Simulation summary

- TaMoIr4Co2 [Pm]: BLYP (remark: doubtful: it includes the strain energy of another functional's geometry) mixing enthalpy with respect to Ama2 TaIr2Co and Ama2 MoIr2Co -5.954 meV per atom